Hf$_2$NiCu$_3$Ga$_2$ (11$\bar{2}$0) (space group P3m1), 8.2 Å film
functional: HSEsol
remark: doubtful: it includes the strain energy of another functional's geometry
surface energy γ: 2.2 J/m^2

HfW$_3$C$_4$ (010) (space group C2/m), 7.8 Å film
functional: MACE-MPA-0 (machine-learned potential)
surface energy γ: 2.3 J/m^2

V$_4$Ru$_4$Ir$_5$ (100) (space group I4/m), 9.7 Å film
functional: CHGNet 0.3.0 (machine-learned potential)
surface energy γ: 1.9 J/m^2

TlHF$_2$ (100) (space group I4/mcm), 11.7 Å film
functional: DFT-PBEsol
surface energy γ: 0.2 J/m^2

Sr4PbSe5 (space group I4/m), (100) surface, 14.7 Å film
functional: r²SCAN+rVV10
surface energy γ: 0.6 J/m^2

Zr$_4$Ag (110) (space group I4/m), 10.0 Å film
functional: DFT-PBEsol
surface energy γ: 2.3 J/m^2

Rb$_2$PdN$_2$O$_4$Cl$_2$ (100) (space group Cmce), 7.6 Å film
functional: DFT-HSE06
surface energy γ: 0.1 J/m^2

HfTiNi2Si2 (space group R3m), (11-20) surface, 6.0 Å film
functional: DFT-PBEsol
surface energy γ: 2.6 J/m^2

TiV$_2$Ir (110) (space group F$\bar{4}$3m), 6.4 Å film
functional: DFT-PBEsol
surface energy γ: 2.9 J/m^2

ScFeCo$_2$Sb$_2$ (010) (space group Pmn2$_1$), 8.2 Å film
functional: DFT (LDA)
remark: doubtful: it includes the strain energy of another functional's geometry
surface energy γ: 1.9 J/m^2

MgLaY (100) (space group I4mm), 5.6 Å film
functional: DFT-PBEsol
surface energy γ: 0.9 J/m^2

EuGa$_4$ (100) (space group I4/mmm), 4.3 Å film
functional: DFT-r2SCAN
surface energy γ: 0.8 J/m^2